First-principles data

| compound | symmetry | case | method | cell volume per atom [Å³/atom] |
|---|---|---|---|---|
| vanadium digermanide | P6₂22 | - | DFT (PBEsol) | 14.2 |
| YScAu₂Ge₂ | P3m1 | - | DFT (PBEsol) | 19.3 |
| RbKAgP | P2₁/m | - | hybrid DFT (HSE06) | 30.3 |
| SrMoSe₃ | Pm-3m | - | rMS-RPBEl | 25.4 |
| Sc₈AlInBi₂N₄ | Imm2 | under biaxial strain of +2% in the (001) plane | DFT (PBEsol) | 17.2 |
| Hf₃ZrPd₄Ge₄ | Pm | under biaxial strain of -0.5% in the (001) plane | DFT (r2SCAN) | 16.8 |
| MnGa₂SbO₈ | Cmmm | at p = 20 GPa | DFT (PBEsol) | 9.4 |
| Sr₂CdSeO₆ | Fm-3m | - | r²SCANh | 12.7 |
| CaPtP | Pmc2₁ | - | HSE03 | 19.8 |
| Hf₃C₂Sb | P6₃/mmc | under biaxial strain of +1.5% in the (0001) plane | DFT (LDA) | 15.3 |
| Cr₄Mg | I4/m | - | HSEsol+SOC | 12.0 |
| In₂Al₄As₅P | P3m1 | - | SOGGA | 23.9 |